Task: estimate the r2SCAN result for an In atom (neighbours O at 2.05, 2.06, 2.08, 2.15 and 2.24 Å; nearest metal Ga at 2.78 Å) in reduced-density amorphous InGaZnO4 (ρ = 4.75 g cm⁻³) (non-defective cell, melt-quench realization 5) (remark: not checked against measurements; a learned potential made the glass).
Answer: initial-state indium 1s core-electron binding energy minus its mean value in the film without defects 0.12 eV